Simulation summary

According to CCSD(T)//ωB97X-D3(BJ), Cl⁻ production by DEA to gas-phase SnCl2I2 with SnClI2 as the neutral fragment (remark: not checked against measurements) has a thermochemical threshold at 0 K of -0.07 eV.